Computed values

A (101) film of IrAuSn4 (~11 Å thick ({111} of the parent cubic lattice)) was studied in GGA-PBEsol, where its work function equals 4.20 eV.

Within optB88-vdW, the (110) surface of SnPtGe (space group F-43m) (4.4 Å film) is found to have a work function of 4.37 eV.